{"compound": "periodic stack of TiO2 and ZrO2 (100) layers sharing one rutile lattice", "system": "1 and 1 cation planes in turn, stress-free, space group Cmc21, the ideal rutile cell's axes", "method": "PBEsol on r²SCAN+rVV10 geometries", "remark": "not checked against measurements", "mean Born effective charge of Zr along a [e]": 6.06, "mean Born effective charge of Zr along b [e]": 6.06, "mean Born effective charge of Zr along c [e]": 6.44, "mean Born effective charge of Ti along a [e]": 5.44, "mean Born effective charge of Ti along b [e]": 5.44, "mean Born effective charge of Ti along c [e]": 5.85}